rhombohedral Cl3LiRa (R-3c) by PBEsol => mass density 4.82 g/cm3
orthorhombic ClInSe (Pmmn) by r²SCAN+rVV10 => mass density 4.91 g/cm3, energy relative to the most stable decomposition products 51 meV per atom, cohesive energy per atom 3.21 eV atom⁻¹ [experiment: ClInSe (CdCl2 type, R-3m): density = 4.52 g/cm³ (experimental density, not X-ray)]